Calculated properties

crystal, system, method, remark, Ru–N distance of the forming or breaking bond in the activated complex [Å], Ru–C distance of the forming or breaking bond in the activated complex [Å]
"methylated amorphous SiO2 (a model of SiOCH), with 2.8 Si-CH3 and 1.4 OH per nm²", "reaction [C4H12NSi]* + Ru(chd)(CO)3 → [C4H12NSi]Ru(chd)(CO)2* + CO (Ru(chd)(CO)3 = tricarbonyl(1,3-cyclohexadiene)ruthenium) at a full inhibitor layer of bis(dimethylamino)dimethylsilane (bound by SiMe2(NMe2)2 + H* → SiC4H12N* + C2H7N; 0.7 per nm²), 1.45 nm² cell", r²SCAN+rVV10, an unconfirmed saddle; one patch of a glass that a learned potential made; the slab may have a lower form, 3.11, 2.88